Computed values

[r²SCAN+rVV10//rev-vdW-DF2] the reaction N2H4* + I* → NH2NH* + HI* on Cu(111) (remark: not checked against measurements): reaction energy (each species adsorbed separately) = 1.74 eV
[rev-vdW-DF2//r²SCAN+rVV10] hydroxylated hexagonal La2O3(0001), with 10.0 OH per nm², reaction O-H* + O-Zr(C5H5)(NMe2)2* → (O)2Zr(C5H5)(NMe2)* + HNMe2 (later ligand exchange; following O-H* + ZrCp(NMe2)3 → O-Zr(C5H5)(NMe2)2* + HNMe2; the grafted Zr is bonded to one O and one OH of the surface), 1.20 nm² cell (remark: not checked against measurements): reaction energy (to the separated products, at the best site found) = -0.18 eV